## InGaZnO4 in the amorphous state, O vacancy with one H 4.1 Å away (charge 0; as H on metal; the missing O was bonded to 2 In, 1 Ga and 1 Zn; the metals nearest to the vacant site are In at 1.9 Å, In at 2.1 Å, Zn at 2.2 Å, Ga at 3.3 Å and Ga at 3.4 Å)
HSE06 on r²SCAN geometries results
remark: not checked against measurements; a learned potential made the glass; it may ionize in a larger cell; this form is never the stable one in HSE06
rms width of the whole ESR spectrum from In, Ga and H hyperfine coupling: 396.4 mT
RMS field spread σB of the whole In, Ga and H EPR hyperfine pattern about its center of gravity (largest single-nucleus contribution excluded): 44.8 mT
spin participation ratio (as a fraction of a cell of about 170 atoms): 0.038

## amorphous In-Ga-Zn-O (In:Ga:Zn = 2:3:1), O vacancy (charge +1; the missing O was bonded to 1 In and 2 Ga; nearest metals In at 1.4 Å, Ga at 2.0 Å, Ga at 2.4 Å, In at 3.3 Å and Zn at 3.5 Å)
HSE06 on r²SCAN geometries results
remark: not checked against measurements; a learned potential made the glass; this form is never the stable one in HSE06
rms width of the whole ESR spectrum from In, Ga and H hyperfine coupling: 147.3 mT
RMS field spread σB of the whole In, Ga and H EPR hyperfine pattern about its center of gravity (largest single-nucleus contribution excluded): 54.3 mT
spin participation ratio (as a fraction of a cell of about 170 atoms): 0.042